{"formula": "CaRh3Si2", "sg": "Imma", "xc": "r2SCAN meta-GGA", "magnetic moment [μ_B/atom]": 0.00}
{"formula": "LuWO4", "sg": "P2/c", "xc": "r2SCANh", "magnetic moment [μ_B/atom]": 0.00}